formula, symmetry, system, method, remark, result
initially clean AlN(10-10) with 3.2 adsorbed HF molecules per nm², -, "reaction HF(g) → HF(surface, split or whole), cell area 0.93 nm²", (RPA+rSE)@PBEsol//r²SCAN+rVV10, not checked against measurements, mean reaction energy between zero coverage and this coverage -3.63 eV
low-density amorphous structure of InGaZnO4 at 5.24 grams per cubic centimetre, -, "O atom (bonded to 1 In, 1 Ga and 1 Zn; 2.85 Å from the defect) at interstitial H (charge -1; as H on metal; nearest metals In at 1.8 Å, In at 1.9 Å, Zn at 2.8 Å, Zn at 3.0 Å and Zn at 3.3 Å)", DFT-r2SCAN, "not checked against measurements; a learned potential made the glass; usually not the lowest form at this charge; includes a lasting rearrangement of the glass; without the cell's charged background, about 0.2 eV higher per unit of positive charge; with the core hole its sign may differ", "initial-state O 1s core-level shift (CLS) from the mean O binding energy in the defect-free film -0.50 eV; ΔE_B(O 1s, initial state) with respect to the same site in the defect-free cell -0.12 eV"
amorphous In-Ga-Zn oxide (In:Ga:Zn = 1:1:4), -, "Zn atom (bonded to 5 O; to 4 O without the defect; 2.65 Å from the defect) at interstitial H (charge -1; as a hydroxyl; nearest metals Zn at 2.5 Å, Zn at 2.6 Å, In at 2.7 Å, In at 2.8 Å and Zn at 2.9 Å)", DFT-r2SCAN, "not checked against measurements; a learned potential made the glass; it may ionize in a larger cell; metals trap two of the electrons, and in HSE06 such forms are almost never as stable as charge +1; without the cell's charged background, about 0.2 eV higher per unit of positive charge; with the core hole its sign may differ", "initial-state Zn 1s core-level shift (CLS) from the mean Zn binding energy in the defect-free film -0.05 eV; ΔE_B(Zn 1s, initial state) with respect to the same site in the defect-free cell 0.05 eV"
near-interface oxygen vacancy at Al2O3/4H-SiC(0001), -, "4.8 Å into the amorphous Al2O3 from interface 1, the Si face, (0001), of 4H-SiC against Al2O3, at a site bonded to 4 Al, Fermi level at the VBM of 4H-SiC, against O2 molecules", DFT-r2SCAN, one site in one model; not checked against measurements, ΔH_f (q = +1) 5.77 eV; ΔH_f (q = 0) 6.89 eV
gaseous CuCp(SMe2), -, name: (cyclopentadienyl)(dimethyl sulfide)copper, ωB97X-D3(BJ), -, ZPVE 4.392 eV
gas-phase reaction RhI3 + H2 → RhHI2 + HI, -, -, CCSD(T)//PBE0-D3(BJ), not checked against measurements; a ground state's spin is unsure, 298 K reaction enthalpy 49.0 kJ/mol
wurtzite ZnO, P63mc, Mn on Zn's site, DFT-r2SCAN, -, Bader charge of the Mn atom in charge state +3 1.97 e; Bader charge of the Mn atom in charge state +2 1.87 e; Bader charge of the Mn atom in charge state +1 1.71 e; Bader charge of the Mn atom in charge state 0 1.43 e
the aqueous cleavage of the Si-H bond of Si(AsH2)(SiH3)(OH)-H (a cluster model of silicon with arsenic) by water, -, "3 further explicit waters, in pure water, associative path", ωB97M-V/SMD//B3LYP-D4, this method missed its lab check; the change with temperature is unreliable, "effective activation Gibbs energy at 80 °C (maximum rise above the lowest preceding minimum, reactants included) 111.1 kJ/mol; log10 of the per-bond transition state theory rate in s⁻¹ at 80 °C in pure H2O -3.6; effective activation Gibbs energy at 160 °C (maximum rise above the lowest preceding minimum, reactants included) 126.6 kJ/mol; log10 of the per-bond transition state theory rate in s⁻¹ at 160 °C in pure H2O -2.3"
Si4O5N2 with an amorphous structure, -, "one Ne atom, at the bottleneck of one simulation cell, within a ring of 6 Si, 3 N and 3 O, centered 2.05 Å from the nearest atom of the unperturbed glass, shortest contact Ne···O 2.38 Å", rev-vdW-DF2 on r²SCAN+rVV10 geometries, "not checked against measurements; a learned potential made the glass; the top is approximate, as no saddle converged", "permeation energy barrier ΔE_perm (top of the easiest pathway through the glass, with the free gas as zero) 0.70 eV; diffusion barrier (highest point on the lowest-barrier path through the glass, relative to the lowest-energy site) 0.82 eV"
dissociative ionization of gaseous TaClBr2 into TaBr2 + Cl⁺ + 2 e⁻ by electron impact, -, -, B2GP-PLYP-D3(BJ)//ωB97X-D3(BJ), not checked against measurements; a ground state's spin is unsure, minimum energy thermochemically required for the reaction at 0 K 17.65 eV
ligand-exchange pathway from AlF3 + Al(CH3)3 to Al(CH3)F2 + Al(CH3)2F in the gas phase, -, -, collision theory for hard spheres 5 Å across, "not checked against measurements; no saddle was found, and the real rate may be far lower; the pair may be trapped as a complex", "upper limit to log₁₀ k at 100 °C (high-pressure limit, k in cm³ molecule⁻¹ s⁻¹) -9.5; upper limit to log₁₀ k at 200 °C (high-pressure limit, k in cm³ molecule⁻¹ s⁻¹) -9.4; upper limit to log₁₀ k at 300 °C (high-pressure limit, k in cm³ molecule⁻¹ s⁻¹) -9.4; upper limit to log₁₀ k at 400 °C (high-pressure limit, k in cm³ molecule⁻¹ s⁻¹) -9.3"
Cl at the coincidence interface of Cu(111) with N-terminated TiN(111), -, "one solute atom per 0.66 nm², matched at 4:3 surface cells, rotated by 30°, TiN strained by -2.4% and -2.4%", RPBE, "the same calculation in r2SCAN missed its lab check; an idealized interface, with no sites tried inside the TiN", "Rice-Wang embrittlement energy per solute atom, signed negative for embrittlers and positive for cohesion enhancers, solute ending up on the TiN fracture surface -3.02 eV"
Ru_3 on graphene, -, "lowest-energy structure found, unreacted with the surface", r²SCAN+rVV10, this method missed its lab check, "average adatom–adatom binding energy per atom of the cluster, isolated-adatom reference (positive = attractive) 1.32 eV; E_detach (one atom to an isolated adatom) 2.32 eV; E_form per atom (vs. bulk metal) 3.95 eV; E_b = (E_slab + n E_atom − E_cluster/slab)/n 2.72 eV"
hydroxylated (101) face of α-cristobalite SiO2 with 4.9 OH nm⁻² present as single silanols, -, "band of the Si-O stretch of O bonded to Hf and Si (mixed with the Hf-O stretch of O bonded to Hf and Si; motion of the slab's own bonds; one mode per cell) at the reacting site before the step O-Hf(C5H5)(NMe2)2* → O-HfH(C5H5)(NMe2)* + MeN=CH2 (earlier: HfCp(NMe2)3 binds at O-H and loses NMe2 as HNMe2), simulation cell of 1.6 nm²", DFT-PBEsol, such values missed their lab check in r2SCAN+rVV10, harmonic vibrational wavenumber ν̃ 1017 cm^-1
the reaction SiHCl2* → SiHCl* + Cl* on Rh(211), -, -, harmonic transition-state theory on r²SCAN+rVV10//rev-vdW-DF2, the same calculation in rev-vdW-DF2 missed its lab check on barriers; the slab's lower magnetic state isn't used, "log10 of the forward rate coefficient in s⁻¹ at 200 °C 12.2; log10 of the forward rate coefficient in s⁻¹ at 300 °C 12.2; log10 of the forward rate coefficient in s⁻¹ at 400 °C 12.2; log10 of the site-normalized backward rate constant in s⁻¹ at unit coverages, 300 °C 2.4"
amorphous ternary oxide containing indium and gallium in a mole ratio of 1 to 5, -, "O atom (bonded to 1 In and 2 Ga at 1.82 to 2.22 Å), no defects, quench #2", r²SCAN with semicore states, such values missed their lab check; a learned potential made the glass, oxygen-17 quadrupolar coupling C_Q 5.18 MHz